Calculated properties

crystal  symmetry  system  theory  remark  result
a-InGaZnO4 (cooling rate 270 K/ps)  -  O atom (neighbours Ga at 1.83 Å (which has 4 O), Zn at 1.96 Å (4 O), In at 2.13 Å (6 O)), quenched structure 1, no defects, broadening of 1 eV, energy axis shifted so the ZnO peak matches experiment  r²SCAN with half a core hole  such values missed their lab check; a learned potential made the glass  O K-edge XANES onset energy at σ = 0.25 Mb 532.27 eV; intensity-weighted mean energy of the O K-edge absorption (528–548 eV) 538.59 eV; O K-edge XAS peak position (1st of 5 peaks) 534.4 eV; E_peak (O K-edge XAS, 2nd of 5 peaks) 536.5 eV; O K-edge photoabsorption peak location (no. 3 of 5) 538.3 eV; photon energy of the 4th of 5 absorption maxima at the oxygen K edge 541.9 eV
cluster of 4 Au atoms on the bare AlN(10-10) surface  -  no reaction with the surface  rev-vdW-DF2  the same calculation in r2SCAN+rVV10 missed its lab check; a larger cell may hold a lower, longer shape  energy of the heaped or upright form less the flat-lying form 0.10 eV
dititanium nitride (Ti2N)  P4_2/mnm  Cu diffusion by exchange with a vacancy, on the Ti sublattice, in a pair with one Ti vacancy  RPBE on r²SCAN geometries  the same calculation in r2SCAN missed its lab check  Ea for diffusion at constant cv 1.79 eV
GaN(0001) (0.75 ML OH and 0.25 ML H2O filling the Ga top sites) + 7.6 HCl adsorbed per nm²  -  1.05 nm² supercell  r²SCAN+rVV10  a rebuilt layer, which a real surface needn't reach; the polar slab has an unscreened field; the starting surface has a lower form  Q_Bader (mean) of added Cl bound to 1 Ga -0.61 e; mean Cl-Ga bond distance for added Cl coordinated to 1 Ga 2.169 Å
copper (Cu)  Fm-3m  W impurity on the (111) surface, stepped (557) surface, no reconstruction, close-packed A steps separated by 12.4 Å terraces, one step-edge Cu replaced by W every 7.6 Å along the edge  GGA-PBEsol  -  local magnetic moment on W 0.8 μB
polar orthorhombic (Pca21) HfO2 with Ba on 3.12% of the cation sites and compensating vacancies on 1.56% of the O sites  -  (001) film at -1% biaxial strain, one quasi-random Hf31BaO63 cell, single domain, axis 1 the long one and 3 along the polarization as counted from fluorite  r²SCAN  not checked against measurements  piezoelectric modulus d33,f of a laterally clamped film along the surface normal -2.48 pm/V
Si(100)-(2×1), with one H on each dimer atom  -  etch step (*O)(*Si)(*SiH)SiH + HCl(g) → (*O)(*SiH)SiHCl + *SiH (HCl breaking the Si-Si back bond; O inserted in one of its back bonds), 1.18 nm² cell  transition-state theory on r²SCAN+rVV10  this method missed its lab check on barriers  log₁₀ of the barrier-crossing rate (s⁻¹ per free site) from the gas phase at 25 °C and 1 Torr -19.5; log₁₀ of the barrier-crossing rate (s⁻¹ per free site) from the gas phase at 250 °C and 1 Torr -9.9; log₁₀ of the barrier-crossing rate (s⁻¹ per free site) from the gas phase at 600 °C and 1 Torr -4.7; log10 k (k in s⁻¹, reaction from the adsorbed state, 25 °C) -12.8; log10 k (k in s⁻¹, reaction from the adsorbed state, 250 °C) -2.3
Si4O5N2 on (001)-oriented Si  -  Si dangling bond (backed by three Si, a model of the Pb1 centre) near the interface, 1.0 Å into the Si from interface 2, total charge 0, reaction: Si-H + HF → Si-F + H2  r²SCAN + transition-state theory with a kT/h prefactor  one path at one site in one model; not checked against measurements  log10 of the ZPE-corrected forward rate constant in s⁻¹ at 125 °C -2.3; log10 of the ZPE-corrected forward rate constant in s⁻¹ at 400 °C 4.2; log10 k_−1 (k_−1 in s⁻¹, reverse step, ZPE-corrected) at 125 °C -9.8; log10 k_−1 (k_−1 in s⁻¹, reverse step, ZPE-corrected) at 400 °C -0.3
CCCCO adsorbed on Ru(10-11)  -  -  RPBE//rev-vdW-DF2  the same calculation in rev-vdW-DF2 missed its lab check  ΔE_form with CH4, H2O and H2 gases as the energy reference 6.57 eV
OH-terminated amorphous HfO2 (6.7 OH nm⁻²)  -  reaction [C6H13S]* + HfCp(NMe2)3 → NMe2* + [C6H13S]Hf(C5H5)(NMe2)2 (HfCp(NMe2)3 = (cyclopentadienyl)tris(dimethylamido)hafnium) at a full inhibitor layer of hexanethiol (bound by HexSH + OH* → C6H13S* + H2O; 4.2 per nm²), less one molecule per cell,, 1.19 nm² surface unit cell, gas-phase pressure of 10 Pa  transition-state theory on optB88-vdW//r²SCAN+rVV10  not checked against measurements; one patch of a glass that a learned potential made; with estimated vibrations  log10 of the first-order rate constant for desorption of the gaseous product in s⁻¹ at 250 °C 11.5
amorphous In-Zn oxide (In:Zn = 1:1)  -  O atom (bonded to 2 In and 2 Zn; to 2 In and 1 Zn without the defect; 2.86 Å from the defect) at interstitial H (charge -1; as H on metal; nearest metals In at 2.0 Å, In at 2.0 Å, Zn at 2.8 Å, In at 2.9 Å and In at 3.8 Å)  r²SCAN  not checked against measurements; a learned potential made the glass; usually not the lowest form at this charge; without the cell's charged background, about 0.2 eV higher per unit of positive charge; with the core hole its sign may differ  initial-state O 1s core-level binding energy shift relative to the O average in the defect-free film -0.17 eV; initial-state O 1s core-level shift (CLS) from the same atom's binding energy in the pristine structure 0.07 eV
(101) surface of α-cristobalite SiO2 with 4.9 Q³ silanols/nm²  -  band of the C-C stretch of CH3 bonded to C (mixed with the rock of CH3 bonded to C; 2 modes per cell) at the reacting site after the step O-H* + Mo(NtBu)2(NMe2)2 → O-Mo(NtBu)2(NMe2)* + HNMe2, 1.6 nm² surface cell  rev-vdW-DF2  the product may have lower forms  ⟨d⟩ of the stretching bonds 1.538 Å
organosilicate glass (SiCOH) with two methyl groups to three Si (modelled as Si27C18O45H54)  -  reaction Si-CH3 + H2 → Si-H + CH4 of one molecule with one Si-CH3 bond, at one 1.84 Å bond picked as typical, with the attacked Si bonded to 3 O and 1 C, and the leaving C to 3 H and 1 Si at angles of 110°, 110° and 111° to the bond, with the molecule beside it, before it reacts  r²SCAN+rVV10  the glass is a bond-switching model  Bader effective charge of the Si being attacked 3.15 e; leaving C Bader charge -0.76 e; net Bader charge on the reacting molecule's attacking H 0.01 e; Bader charge on the transferred H atom -0.01 e
clean (0001) face of Al2O3 in the alpha phase  -  C atom (in C5H5; bonded to H and 2 C; one of 4 alike) of reacted ZrCp(NMe2)3 (split into C6H18N3Zr (on Al and O) and C5H5 (on Al)), surface coverage 0.73 nm⁻²  HSE06 ΔSCF on r²SCAN+rVV10 geometries  its lab check passed, but had no case like this; other products may be lower  C 1s binding energy (referenced to the vacuum level of the adsorbate-free surface, calibrated to one measured line) 288.14 eV
elementary step CHOH* + * → CH* + OH* on Si-terminated TiSi2(111) in the C54 phase  -  -  optB88-vdW//rev-vdW-DF2  not checked against measurements  ΔE of reaction with adsorbates at infinite separation -1.58 eV
gaseous Me2S2  -  name: dimethyl disulfide  ωB97X-D3(BJ)  -  length of the C–H bond 1.090 Å; length of the C–S bond 1.806 Å; r(S-S) 2.026 Å
gas-phase dissociative electron attachment e⁻ + Hf(NMe2)(OH)3 → Hf(OH)3 + NMe2⁻  -  -  B2GP-PLYP-D3(BJ)//ωB97X-D3(BJ)  not checked against measurements  0 K thermochemical threshold energy 3.57 eV
reaction of gaseous Mo(C6H6)2 with 2 SiH3N(CH3)2(g) to give solid MoSi2, 2 C6H6(g), 2 CH3NCH2(g) and 4 H2(g)  -  -  optB88-vdW//rev-vdW-DF2  this method missed its lab check, putting depositions too far uphill  ΔE_elec of reaction -0.03 eV; Gibbs reaction energy at 200 °C, all gases at 1 bar each -3.49 eV; Gibbs reaction energy at 300 °C, all gases at 1 bar each -4.11 eV; Gibbs reaction energy at 400 °C, all gases at 1 bar each -4.74 eV
H⁺ release from aqueous [CdCl(H2O)5]⁺ with elimination of H2O to form dissolved [CdCl(OH)(H2O)3]  -  -  DLPNO-CCSD(T)/CBS//B3LYP-D4 plus ωB97M-V/SMD solvation with no outer waters and a literature proton hydration energy  the same calculation in ωB97M-V/SMD missed its lab check; the method's mean absolute error on like measurements is 4.4 log units  −log Ka at 25 °C 10.2
amorphous Si3N4 with 4.3 NH2 and 4.3 NH per 100 Å² of surface  -  reaction [C2H3O2]* + Hf(OiPr)4 → OiPr* + [C2H3O2]Hf(OiPr)3 (Hf(OiPr)4 = tetraisopropoxohafnium) at a full inhibitor layer of acetic acid (bound by AcOH + NH2* → C2H3O2* + NH3; 4.3 per nm²), surface cell area 1.16 nm²  rev-vdW-DF2//r²SCAN+rVV10  not checked against measurements; its edge-sharing tetrahedra may be unusually reactive; one patch of a glass that a learned potential made; the slab has a lower form  saddle-point energy relative to the isolated reactants 1.73 eV; E(adsorbed products) − E(separated reactants) 0.13 eV; reaction energy from the separated reactants to the separated products -0.37 eV
amorphous In-Ga-Zn oxide (In:Ga:Zn = 3:1:2)  -  O atom (bonded to 2 In and 1 Zn; 3.52 Å from the defect) at an O vacancy (charge +2; the missing O was bonded to 1 In and 3 Zn; nearest metals Zn at 2.2 Å, In at 2.3 Å, Zn at 2.5 Å, Zn at 2.5 Å and Zn at 3.4 Å)  r²SCAN  such values missed their lab check; a learned potential made the glass  ¹⁷O C_Q 5.46 MHz; quadrupolar asymmetry 0.28
otherwise H-covered 4H-SiC(11-20)  -  reaction BH2* → BH* + H* (decomposition of an adsorbed fragment; the group's H moves to a surface C atom that is bonded to its site) at two bonded surface atoms (Si-BH2 and bare C), 1.07 nm² cell  transition-state theory on r²SCAN+rVV10  this method missed its lab check on barriers; other bonds change too; the surface rearranged as it relaxed  lg(k/s⁻¹), path start → TS, at 1100 °C 6.4; lg(k/s⁻¹), path start → TS, at 1350 °C 7.4; lg(k/s⁻¹), path start → TS, at 1600 °C 8.2
Si0.5Ge0.5(100)-(2×1), with one H on each dimer atom  -  etch step (*Ge)(*GeH)(*Si)SiH + HCl(g) → (*Ge)(*GeH)SiHCl + *SiH (HCl breaking the Si-Si back bond), at the Si that starts bonded to H at 1.49, Si at 2.36, Ge at 2.40 and Ge at 2.45 Å, whose 2.36 Å bond breaks, 1.22 nm² cell  r²SCAN+rVV10  its k-points omit Γ, so the gap may be too wide; one random arrangement of the alloy  energy of the highest occupied state of the initial slab, referenced to vacuum -5.06 eV; lowest unoccupied level of the slab relative to the vacuum level before reaction -3.38 eV; vacuum-referenced energy of the slab's highest occupied state after reaction and desorption of any volatile product -5.26 eV; lowest unoccupied energy level of the slab relative to vacuum after the reaction step and removal of any gaseous product -3.50 eV
amorphous In-Ga-Zn oxide (In:Ga:Zn = 10:1:1)  -  O atom (bonded to 3 In and 1 Zn at 2.12 to 2.32 Å), defect-free, quenched sample 1  r²SCAN with semicore states  such values missed their lab check; a learned potential made the glass; the sign means little, as η is near 1  ¹⁷O C_Q 2.21 MHz
thermal ALD of RuSi using Ru3(CO)12 followed by SiH2Cl2 on Ru/Si-terminated CsCl-type RuSi(110)  -  doses: 10 Pa for 2 s then 100 Pa for 10 s, with 5 s purges  a mean-field microkinetic model on rev-vdW-DF2 (worse than guessing on published processes)  this model missed its lab check; growth from the precursor alone may be false; the model has no sink for the precursor's carbon, so any that stays limits growth; some by-products' volatility is assumed; by-products leave only because the model's crowding weakens their binding; unlimited, CVD-like growth from an endless supply of gas, off the film's composition, with solid SiC favoured  net Ru growth per cycle at 100 °C 0.70 atoms/nm²; net Si growth per cycle at 100 °C 1.1 atoms/nm²
D022 Al3Hf  -  Strukturbericht D0_22  RPBE + Boltzmann transport  the same calculation in r2SCAN missed its lab check  a-axis phonon-limited resistivity at 295 K 10.3 uOhm cm; electron-phonon resistivity at 295 K along [001] 11.1 uOhm cm; directionally averaged electron-phonon resistivity at 295 K 10.5 uOhm cm
HNEtMe adsorbed on bare Ir(111)  -  coverage 0.98 per nm², intact  rev-vdW-DF2  the same calculation in r2SCAN+rVV10 missed its lab check  ΔE_ads (negative means binding) -1.51 eV
hydrogenated amorphous silicon carbon nitride (SiCN:H) with 39 at.% H (model composition Si36N22C28H54)  -  reaction Si-C + NH3 → Si-NH2 + H-C of one molecule with one Si-C bond, one bond chosen for a low TS, 1.96 Å long, coordination 1 N + 3 C at the attacked Si and 1 H + 3 Si at the leaving C, angles to the bond at that C 102°, 111°, 121°  r²SCAN+rVV10  the glass is a bond-switching model  ZPE correction to the energy of the unreacted molecule next to the bond (relative to the free gas and bare glass) 0.07 eV; zero-point energy (ZPE) contribution to the transition state energy, referenced to the isolated molecule and the empty glass 0.10 eV; change in zero-point energy on reaction (from the free molecule and the empty glass) 0.09 eV
the gas-phase dissociation AsCl2 → AsCl + Cl  -  -  r²SCAN-D4//ωB97X-D3(BJ)  not checked against measurements  0 K bond dissociation energy 3.24 eV
amorphous multicomponent oxide with In, Ga and Zn cations in a mole ratio of 3:1:1  -  In atom (bonded to 4 O; to 5 O without the defect; 2.62 Å from the defect) at an O vacancy holding two H (charge +2; as one H on metal and a hydroxyl; the missing O was bonded to 3 In and 1 Ga; nearest metals Ga at 1.7 Å, In at 2.3 Å, In at 2.6 Å, In at 2.9 Å and In at 3.3 Å)  r²SCAN  such values missed their lab check, which had only other elements; a learned potential made the glass  C_Q (e²qQ/h) of ¹¹⁵In 235 MHz; quadrupolar asymmetry 0.62
V_O in amorphous In-Ga-O (In:Ga = 2:1 at. ratio)  -  -  HSE06 (relaxed in HSE06)  a learned potential made the glass; not checked against measurements  σ_sites of the minimum single-hop vacancy hopping barrier, q = +2 0.36 eV
the reaction SiH3Cl* → SiH2Cl* + H* on Co/Si-terminated CoSi2(110)  -  -  rev-vdW-DF2  it probably has a faster way to split; the saddle is mainly another motion than the bond's breaking  d(Si–H) at the transition state for the bond being cleaved 1.51 Å; magnitude of the imaginary vibrational wavenumber at the saddle point, slab kept rigid 18 cm⁻¹; net Bader charge of the adsorbate at the transition state 0.00 e; ZPE correction to the forward barrier -0.01 eV